Calculated properties

| compound | space group | case | method | remark | specific surface energy [J/m²] | experimental value |
|---|---|---|---|---|---|---|
| Pt2V8O15 | C2/c | (112) surface | DFT-r2SCAN | perhaps lowered by a distortion | 1.05 | - |
| AlCdGaTe4(100) | I-4 | - | DFT-r2SCAN | - | 0.38 | - |
| GaNaSe4Zn2(102) | I-4 | - | r2SCAN+rVV10 | - | 0.43 | - |
| In2P4SnZn(116) | I-4 | - | DFT-r2SCAN | may be polar | 0.93 | - |
| CON6 (carbonyl diazide) | Pnma | (012) surface plane | r2SCAN+rVV10 | - | 0.14 | - |
| Ca7Ge3N2 | I4/mmm | (101) surface | DFT-r2SCAN | perhaps lowered by a distortion | 0.57 | - |
| Ta2Ni3Ga | P63/mmc | (11-22) surface | DFT-r2SCAN | - | 2.47 | - |
| Mn3Pt | P63/mmc | (10-12) surface | DFT-r2SCAN | - | 1.82 | - |
| P4O7Se | P-1 | (100) surface | r2SCAN+rVV10 | - | 0.13 | - |
| Al2As2K2O7(0001) | P-3m1 | - | DFT-r2SCAN | - | 0.24 | - |
| Al2P4Sr3(001) | C2/c | - | DFT-r2SCAN | - | 0.74 | - |
| Ti2Si | I4/mcm | (101) surface | DFT-r2SCAN | - | 2.26 | - |
| CaTh3N4 | Pm-3m | (100) surface | DFT-r2SCAN | - | 1.08 | - |
| zinc-blende boron phosphide(311) | F-43m | - | DFT-r2SCAN | may be polar | 2.20 | - |
| HfSi2Ta3(110) | Fmm2 | - | DFT-r2SCAN | - | 2.54 | - |
| TiAl3 (titanium trialuminide) | I4/mmm | (001) surface plane | DFT-r2SCAN | - | 1.76 | - |
| Br2I2Sn(001) | C2/c | - | r2SCAN+rVV10 | - | 0.10 | - |
| ScFe2Si2 | Pbcm | (100) surface | DFT-r2SCAN | may be polar | 2.27 | - |
| 19H-SiC | P3m1 | (0001) surface | DFT-r2SCAN | may be polar | 4.29 | SiC (hexagonal, P63mc): mean surface energy = 3 J/m² |
| FeMn(012) | Pmma | - | DFT-r2SCAN | perhaps lowered by a distortion | 1.75 | - |
| LaCo2Ge2 | I4/mmm | (103) surface | DFT-r2SCAN | - | 1.14 | - |
| GeLaPd2Sb(112) | P4/nmm | - | DFT-r2SCAN | - | 0.98 | - |
| Fe4Ni5(100) | I4/mmm | - | DFT-r2SCAN | - | 2.47 | - |
| Zn11Zr3(012) | Immm | - | DFT-r2SCAN | - | 1.52 | - |